Calculations on Li2NbF6 (space group P-31m) with WC yield a bulk modulus of 58 GPa.
Calculations on AgSnSb (space group F-43m) with sX-LDA yield a volume of 25.7 Å³ per atom.
With MS1, we obtain for La2Ni4CuSi3 (space group P-4m2) a reflectance at 589 nm of 55.31 %, a refractive index at 589 nm of 2.401, an extinction coefficient at 589 nm of 3.150, a refractive index at 193 nm of 1.615 and an extinction coefficient at 193 nm of 2.031.
With SevenNet-l3i5 (machine-learned potential), we obtain for Mg8TiSi3O16 (space group Pm) a formation energy of -2.81 eV per atom.